DFT results

C6H4N2O2S3 in P21/c; r2SCAN+rVV10; average Bader volume per C atom: 10.7 Å3; average Bader volume per H atom: 6.1 Å3; average Bader volume per O atom: 17.9 Å3; average Bader volume per N atom: 16.9 Å3; average Bader volume per S atom: 17.5 Å3
Sc4MgCu3 in Pmmm; r2SCAN; average Bader volume per Sc atom: 12.9 Å3; average Bader volume per Mg atom: 9.4 Å3; average Bader volume per Cu atom: 26.7 Å3
PdPt3Zn in P2_1/m; r2SCAN; average Bader volume per Pd atom: 14.6 Å3; average Bader volume per Pt atom: 16.5 Å3; average Bader volume per Zn atom: 10.6 Å3
C17H18N2O3 in P-1; r2SCAN+rVV10; average Bader volume per C atom: 9.6 Å3; average Bader volume per H atom: 6.1 Å3; average Bader volume per O atom: 17.4 Å3; average Bader volume per N atom: 10.0 Å3
Nb6Mo5Cr in Immm; r2SCAN; average Bader volume per Nb atom: 15.3 Å3; average Bader volume per Mo atom: 18.5 Å3; average Bader volume per Cr atom: 14.5 Å3
KLiPb2Br6 in R3; r2SCAN+rVV10; average Bader volume per K atom: 21.1 Å3; average Bader volume per Li atom: 4.2 Å3; average Bader volume per Pb atom: 25.9 Å3; average Bader volume per Br atom: 41.6 Å3
VNi4Zn3 in P4/mmm; r2SCAN; average Bader volume per V atom: 10.1 Å3; average Bader volume per Ni atom: 12.3 Å3; average Bader volume per Zn atom: 11.1 Å3
Fe5Co in P2/m; r2SCAN; average Bader volume per Fe atom: 11.5 Å3; average Bader volume per Co atom: 11.8 Å3
YTa2Fe9 in R-3m; r2SCAN; average Bader volume per Y atom: 13.9 Å3; average Bader volume per Ta atom: 16.0 Å3; average Bader volume per Fe atom: 13.4 Å3
TiVAl in C2/m; r2SCAN; average Bader volume per Ti atom: 12.8 Å3; average Bader volume per V atom: 16.1 Å3; average Bader volume per Al atom: 18.2 Å3
SrPdSi3 in I4mm; r2SCAN; average Bader volume per Sr atom: 17.3 Å3; average Bader volume per Pd atom: 21.8 Å3; average Bader volume per Si atom: 18.0 Å3
Mg2Pd3Ag2 in R-3m; r2SCAN; average Bader volume per Mg atom: 5.9 Å3; average Bader volume per Pd atom: 21.7 Å3; average Bader volume per Ag atom: 21.1 Å3
K3Ag2O4 in Cmcm; r2SCAN; average Bader volume per K atom: 20.3 Å3; average Bader volume per Ag atom: 20.3 Å3; average Bader volume per O atom: 16.2 Å3
Ba2InF7 in P2_1/c; r2SCAN; average Bader volume per Ba atom: 23.1 Å3; average Bader volume per In atom: 11.2 Å3; average Bader volume per F atom: 14.8 Å3
SrAg2Sn2 in I4/mmm; r2SCAN; average Bader volume per Sr atom: 21.1 Å3; average Bader volume per Ag atom: 24.1 Å3; average Bader volume per Sn atom: 29.6 Å3
LiMoCl6 in P1; r2SCAN+U+rVV10; average Bader volume per Li atom: 3.4 Å3; average Bader volume per Mo atom: 11.3 Å3; average Bader volume per Cl atom: 28.4 Å3
RbGa3P6O20 in C222_1; r2SCAN; average Bader volume per Rb atom: 27.7 Å3; average Bader volume per Ga atom: 7.3 Å3; average Bader volume per P atom: 2.8 Å3; average Bader volume per O atom: 16.3 Å3
BaCaF5 in Pmmm; r2SCAN; average Bader volume per Ba atom: 22.0 Å3; average Bader volume per Ca atom: 11.4 Å3; average Bader volume per F atom: 13.7 Å3
LaGd(PO4)2 in I-4m2; r2SCAN; average Bader volume per La atom: 17.1 Å3; average Bader volume per Gd atom: 14.3 Å3; average Bader volume per P atom: 2.8 Å3; average Bader volume per O atom: 15.0 Å3
Ge3(BF4)F5 in P2_1/c; r2SCAN+rVV10; average Bader volume per Ge atom: 16.9 Å3; average Bader volume per B atom: 1.0 Å3; average Bader volume per F atom: 14.3 Å3
Mn2CoAl in F-43m; r2SCAN; average Bader volume per Mn atom: 13.2 Å3; average Bader volume per Co atom: 15.7 Å3; average Bader volume per Al atom: 7.6 Å3
Sc2Ti4Sn3N3 in C2/c; r2SCAN; average Bader volume per Sc atom: 10.2 Å3; average Bader volume per Ti atom: 10.4 Å3; average Bader volume per Sn atom: 27.0 Å3; average Bader volume per N atom: 13.0 Å3
Pr2NiCoO6 in R-3; r2SCAN+U; average Bader volume per Pr atom: 16.0 Å3; average Bader volume per Ni atom: 7.7 Å3; average Bader volume per Co atom: 6.6 Å3; average Bader volume per O atom: 11.0 Å3
Heusler ScNi2Sn; r2SCAN; average Bader volume per Sc atom: 10.2 Å3; average Bader volume per Ni atom: 15.1 Å3; average Bader volume per Sn atom: 19.6 Å3
InAlO3 in Pnma; r2SCAN; average Bader volume per In atom: 11.0 Å3; average Bader volume per Al atom: 3.2 Å3; average Bader volume per O atom: 11.6 Å3
CaBi2O(PO4)2 in Pnma; r2SCAN; average Bader volume per Ca atom: 12.9 Å3; average Bader volume per Bi atom: 18.8 Å3; average Bader volume per P atom: 2.8 Å3; average Bader volume per O atom: 15.7 Å3
Ti2VPdN in P4/mmm; r2SCAN; average Bader volume per Ti atom: 9.9 Å3; average Bader volume per V atom: 11.2 Å3; average Bader volume per Pd atom: 24.6 Å3; average Bader volume per N atom: 10.7 Å3
YCu2As2O4Te2 in C2/m; r2SCAN; average Bader volume per Y atom: 12.4 Å3; average Bader volume per Cu atom: 14.2 Å3; average Bader volume per As atom: 17.4 Å3; average Bader volume per O atom: 14.2 Å3; average Bader volume per Te atom: 32.5 Å3
CsMgUBr6 in P-31c; r2SCAN+U; average Bader volume per Cs atom: 40.7 Å3; average Bader volume per Mg atom: 6.1 Å3; average Bader volume per U atom: 23.1 Å3; average Bader volume per Br atom: 42.5 Å3
RbLuO2 in R-3m; r2SCAN; average Bader volume per Rb atom: 22.0 Å3; average Bader volume per Lu atom: 12.2 Å3; average Bader volume per O atom: 15.3 Å3
(C6H10N2)Br2 in P-1; r2SCAN+rVV10; average Bader volume per C atom: 10.6 Å3; average Bader volume per H atom: 4.1 Å3; average Bader volume per N atom: 12.8 Å3; average Bader volume per Br atom: 39.1 Å3
Ca3HfTa3N8 in R-3m; r2SCAN; average Bader volume per Ca atom: 11.8 Å3; average Bader volume per Hf atom: 10.1 Å3; average Bader volume per Ta atom: 10.2 Å3; average Bader volume per N atom: 14.6 Å3